[r2SCAN] TaPb2LuO6 (space group P4/mmm, tetragonal): density = 10.03 g/cm3, mean nearest-neighbour distance = 2.177 Å, lattice parameter a = 4.156 Å, cell length c = 8.301 Å, average distance from the Ta site to its 2 nearest neighbors = 1.937 Å
[MACE-MPA-0 (machine-learned potential)] PbAl2SnO6 (space group P4/mmm): mean atomic volume = 11.0 Å³ per atom
[PBE0] MoAgP2Se6 (space group C2, monoclinic): net spin moment = 0.30 μB per atom
[PET-MAD-S 1.6 (machine-learned potential)] PbGe7 (space group Pmm2, orthorhombic): bulk modulus B0 = 55 GPa
[LDA] ZnCd2STe2 (space group Imm2, orthorhombic), biaxial ε∥ = -2%, (001) plane: computed lowest direct bandgap = 0.455 eV
[LDA] Fe2Th (space group Fd-3m, cubic), at 9 GPa: net spin moment = 0.86 μB per atom
[PBE] NbHf3O8 (space group P-4m2, tetragonal), biaxial ε∥ = +1.6%, (110) plane: strain energy = 5.795 meV per atom, mean in-plane stress σ∥ (positive = tensile) = 5.325 GPa
[PBEsol] IrCu3 (space group Pmm2): formation energy = 0.11 eV/atom